| Compound | Method | Remark | Static relative permittivity |
|---|---|---|---|
| a-(TiO2)0.757(Al2O3)0.183(GeO2)0.059 | r²SCAN | a learned potential made the glass | 20.7 |
| a-(HfO2)0.844(Al2O3)0.121(Nb2O5)0.035 | r²SCAN | a learned potential made the glass | 18.4 |